Simulation summary

Task: estimate the LAK ΔSCF on r²SCAN geometries result for an O atom (neighbours Ga at 1.93 Å (which has 4 O), In at 2.18 Å (6 O), In at 2.26 Å (4 O), In at 2.27 Å (6 O); 2.56 Å from the defect) at an O vacancy (charge 0; the missing O was bonded to 2 In and 1 Ga; nearest metals In at 1.5 Å, In at 1.8 Å, Ga at 2.2 Å, In at 3.6 Å and Ga at 3.7 Å) in amorphous multicomponent oxide with In, Ga and Zn cations in a mole ratio of 3:2:1 (remark: not checked against measurements; a learned potential made the glass; the structure isn't a minimum in HSE06).
Answer: O 1s core-level shift (CLS) from the mean O binding energy in the pristine film -0.27 eV

Task: estimate the r²SCAN+rVV10 result for the reaction O-H* + (O)2Zr(NEtMe)2* → (O)3Zr(NEtMe)* + HNEtMe (later ligand exchange; following O-H* + Zr(NEtMe)4 → O-Zr(NEtMe)3* + HNEtMe and then O-H* + O-Zr(NEtMe)3* → (O)2Zr(NEtMe)2* + HNEtMe; the grafted Zr is bonded to four O of the surface) on hydroxylated m-ZrO<sub>2</sub>(-111) surface with 4.5 nm⁻² of bridging OH (lateral cell size 1.33 nm²) (remark: not checked against measurements; may be largely strain).
Answer: desorption energy of the gas-phase product 1.53 eV

Task: estimate the ωB97M-V/SMD//B3LYP-D4 result for the solution-phase (water) oxidation of the Si-C bond of Si(OSiH<sub>3</sub>)(OH)<sub>2</sub>-CH<sub>3</sub>, a low-k organosilicate cluster model, by HO<sub>2</sub>⁻ (multistep oxidation in 1 M etchant with 3 extra explicit solvent waters) (remark: this method missed its lab check).
Answer: ΔG of the reactant complex vs. separated reactants (25 °C) -11.0 kJ/mol, ΔG<sub>TS1</sub> relative to the sum of the isolated reactants (Si–O bond making, T = 25 °C) 35.5 kJ/mol, G(adduct intermediate) − G(separated reactants) at 25 °C 10.4 kJ/mol and ΔG of the product complex vs. separated reactants (25 °C) -335.0 kJ/mol

Q: What does PBEsol on rescaled r²SCAN geometries give for C trapped at a vacancy of Pd in Pd2Si (P-62m) (the lowest of the inequivalent Pd sites, C next to 2 Si and 2 Pd) (remark: not checked against measurements)?
A: The ZPE-uncorrected E<sub>bind</sub>(C_i–vacancy) with attraction taken as positive is 0.16 eV and the trapping energy of interstitial carbon at the vacancy (positive if trapping is favourable, including r2SCAN zero-point energy) is 0.16 eV.

Q: What does HISS give for DB_Si (Si2O back-bond configuration) with added S near the HfO<sub>2</sub>/Si(001) interface (at a depth of 0.5 Å in Si, measured from interface 1 between its upper (001) face and HfO<sub>2</sub>) (remark: one site in one model; a metastable level in HSE06; a lower structure may be missing; the passivant also bonds to other atoms; the same calculation in HSE06 missed its lab check)?
A: The 0/-1 CTL with respect to the VBM of Si is 0.31 eV.

Task: estimate the harmonic transition-state theory on rev-vdW-DF2 result for the reaction CH2N* → HCN* + H* on Al/Cu-terminated θ-CuAl2(101) (remark: this method missed its lab check on barriers).
Answer: base-10 logarithm of the forward reaction rate constant in s⁻¹ at 200 °C 3.2, base-10 logarithm of the forward reaction rate constant in s⁻¹ at 300 °C 5.0, base-10 logarithm of the forward reaction rate constant in s⁻¹ at 400 °C 6.2 and base-10 logarithm of the per-site reverse rate constant in s⁻¹ at 300 °C and unit coverages 7.3

Q: What does RPBE ΔSCF on r²SCAN+rVV10 geometries give for an N atom (in C16H41HfN4, which has no bond to the surface; bonded to H, 2 C and Hf) of reacted Hf(NEt2)4 (turned into C16H41HfN4 (with H from the slab, with no bond to the surface)) on H-covered Ru(0001) (θ = 1 ML, fcc sites) (surface coverage 0.63 nm⁻²) (remark: its lab check passed, but had no case like this; other products may be lower; the hole is probably overscreened in this small cell)?
A: The E<sub>B</sub>(N 1s) (E<sub>F</sub> = 0, calibrated to one experimental line) is 400.82 eV.

Task: estimate the HSE06 result for a near-interfacial C_i defect in the SiO<sub>2</sub>-on-4H-SiC(11-20) structure (6.3 Å into the 4H-SiC from interface 2, bonded to 1 C + 2 Si at charge +2, bonded to 1 C + 3 Si at charge -2, Fermi level at the VBM of 4H-SiC, against graphite) (remark: one site in one model; not checked against measurements).
Answer: formation energy, charge state +2 4.05 eV, formation energy, charge state +1 4.95 eV, formation energy, charge state 0 6.55 eV, formation energy, charge state -1 8.90 eV and formation energy, charge state -2 11.69 eV

Q: What does optB88-vdW//rev-vdW-DF2 give for the dissociation step *RuH<sub>2</sub>(PF<sub>3</sub>) → *RuH<sub>2</sub> + *PF<sub>3</sub> on the (110) facet of RuAl terminated by both Al and Ru (remark: this method puts whole depositions too far uphill; a ligand is bound by another atom than usual)?
A: The ΔE<sub>r</sub> (each adsorbed species calculated separately) is -0.05 eV.

Task: estimate the RPBE ΔSCF on r²SCAN+rVV10 geometries result for a C atom (bonded to 3 H, and to 3 Rh of the surface) of intact adsorbed CH3 on bare (111)-oriented rhodium surface (surface coverage 1.01 nm⁻²) (remark: not checked against measurements).
Answer: work-function-corrected C 1s binding energy shift vs. C with 4 bonded H neighbours in CH<sub>4</sub> vapour (Φ of the adsorbate-free surface added) -1.77 eV

Q: What does HISS give for Y at the Ti position in anatase (titanium dioxide) (net spin moment: 2 μB for charge +1, 1 μB for charge 0) (remark: the same atoms are lower as another defect; the host itself traps this carrier about as well; this method missed its lab check)?
A: The donor level (+/0) above E<sub>v</sub> is 1.49 eV and the donor level (+/0) below E<sub>c</sub> is 2.98 eV.

Task: estimate the transition-state theory on r²SCAN+rVV10 result for the etch step (*O)SiF3 + HF(g) + HF(g) → *OH + HF(g) + SiF4(g) (HF breaking the last Si-O back bond, with a second HF as the proton's relay; once the site has reacted with 2 HF; the site also has a dative bond to *NH2) on amorphous Si2N2O with 1.7 NH2, 3.4 OH and 3.4 NH per nm² (at the Si that starts bonded to F at 1.64, F at 1.64, F at 1.67, N at 1.75 and O at 1.77 Å, whose 1.77 Å bond breaks, 1.18 nm² cell) (remark: this method missed its lab check on barriers; a higher saddle may lie on the way; a proton is already shared or passed in the adsorbed state; its edge-sharing tetrahedra may be unusually reactive; one patch of a glass that a learned potential made; one site of one small amorphous model; other bonds change too; the reference surface relaxed to a lower form; the relay never takes the proton; the surface is metastable, as it has a lower form).
Answer: log10 of the rate constant in s⁻¹ for reaction from the adsorbed state at 25 °C -16.3, log10 of the rate constant in s⁻¹ for reaction from the adsorbed state at 250 °C -3.6 and log10 of the rate constant in s⁻¹ for reaction from the adsorbed state at 600 °C 3.2